| compound | symmetry | system | theory | result |
|---|---|---|---|---|
| ScTi2PtN | I4/mcm, No. 140 | neutral vacancy on the scandium sublattice, 30-atom cell | r²SCAN | density of electronic states g(E) within roughly 0.4 eV on either side of the Fermi level 0.601 states/eV per atom |
| Hf3ZrSb2As2 | P3m1, No. 156 | - | HSE | density of electronic states g(E) within roughly 0.4 eV on either side of the Fermi level 0.230 states/eV per atom |
| Pt3Bi4Te2 | P31m, No. 157 | bromine incorporated on the tellurium sublattice, 1 in 6 | HSE | density of electronic states g(E) within roughly 0.4 eV on either side of the Fermi level 0.357 states/eV per atom |
| HgGeSe | P3m1, No. 156 | gallium incorporated on the mercury sublattice, 25% Ga | r²SCAN | density of electronic states g(E) within roughly 0.4 eV on either side of the Fermi level 0.250 states/eV per atom |
| Sc6As5Te | C2/m | neutral Te-on-Sc antisite (site 2 of 2), 36-atom cell | GGA-PBEsol | density of electronic states g(E) within roughly 0.4 eV on either side of the Fermi level 0.282 states/eV per atom |
| ZrCuAl2 | P4/mmm | Ga substituting for Al, 1 in 16 | GGA-PBEsol | density of electronic states g(E) within roughly 0.4 eV on either side of the Fermi level 0.405 states/eV per atom |
| ZrNb3C3 | R3m, No. 160 | neutral vacancy on the zirconium sublattice, 28-atom cell | HSE | density of electronic states g(E) within roughly 0.4 eV on either side of the Fermi level 0.430 states/eV per atom |
| Sc3Te4 | Cmmm, No. 65 | - | SG4 | density of electronic states g(E) within roughly 0.4 eV on either side of the Fermi level 0.403 states/eV per atom |
| Sc3Hf3MnTe2 | P-62m | - | HSEsol | density of electronic states g(E) within roughly 0.4 eV on either side of the Fermi level 0.524 states/eV per atom; spin polarisation in the vicinity of the Fermi level -3.42 %; highest spin magnetic moment among all atomic sites 2.954 μB |
| Y4Pd3Cu | Pmm2, No. 25 | - | AM05 | density of electronic states g(E) within roughly 0.4 eV on either side of the Fermi level 0.687 states/eV per atom |
| Hf4NbN5 | I4/m, No. 87 | - | MN15-L | density of electronic states g(E) within roughly 0.4 eV on either side of the Fermi level 0.247 states/eV per atom |
| gamma-Nb4N3 | I4/mmm, No. 139 | rhenium incorporated on the niobium sublattice (5-fold site), 1 in 20 | r2SCAN+SOC | density of electronic states g(E) within roughly 0.4 eV on either side of the Fermi level 0.358 states/eV per atom |